Computed values

Within PBEsol on HSE06 geometries, Si on Zr's site next to Sr on Zr's site in monoclinic ZrO2 in P21/c (charge -1, spin 1/2, about C1 symmetry, nucleus: Zr with 7 O at 2.08 to 2.27 Å, 2.27 Å from the atom with the most spin) (remark: this charge is never the stable one; the isotropic part is numerically unsure by about 3 MHz; the isotropic part lacks core polarization) is found to have an isotropic ⁹¹Zr HFCC of 9.00 MHz.